Simulation summary

| Compound | Symmetry | System | Functional | Remark | net spin moment [μ_B/atom] |
|---|---|---|---|---|---|
| MnGe | P6/mmm | (10-10) surface, 11.6 Å film | HSE06 hybrid DFT | - | 1.57 |
| ordered Mn₂Ga₀.₅Al₂.₅ | C2/m | (010)-oriented surface, 7.9 Å thick layer | r2SCAN meta-GGA | - | 1.30 |
| Pt₃Ni₇ | Pmm2 | (110)-oriented surface, 8.4 Å thick layer | DFT-LDA | - | 0.59 |
| Rh2Co3 | I4/mmm | - | r2SCAN meta-GGA | - | 1.44 |
| CrSCl | Pmmn | two-dimensional crystal, 1 ML | rVV10 | - | 1.00 |
| Fe₄Co₃PtNi₂ | P4mm | (110)-oriented surface, 8.0 Å thick layer | HSE06 hybrid DFT | - | 2.02 |
| PrNiO2 | P4/mmm | - | HSE06 hybrid DFT | doubtful | 0.26 |
| Co₂Pt₆Ni | Fmmm | - | DFT (PBEsol) | - | 0.76 |
| RuNi | P3m1 | (11-20)-oriented surface, 5.3 Å thick layer | HSE06 hybrid DFT | - | 1.24 |
| USb | Pm-3m | (110)-oriented surface, 7.8 Å thick layer | MGGAC | - | 1.52 |
| LaFeIrSi2 | I-4m2 | (100) surface, 12.2 Å film | DFT (PBEsol) | - | 0.11 |
| Ni₄Cu | I4/m | (110)-oriented surface, 11.7 Å thick layer | vdW-DF-cx | - | 0.46 |
| AmP | Fm-3m | (110) surface, 10.0 Å film | PBEsol+SOC | - | 2.83 |
| Ba2EuReO6 | Fm-3m | (110) surface, 6.0 Å film | HSE06 hybrid DFT | not the ground state | 0.80 |
| Co₄InS₈ | F-43m | (001)-oriented surface, 4.8 Å thick layer | rMS-RPBEl | - | 0.23 |
| Fe₂IrRh₆ | C2/m | (001)-oriented surface, 6.4 Å thick layer | DFT (PBEsol) | doubtful | 0.60 |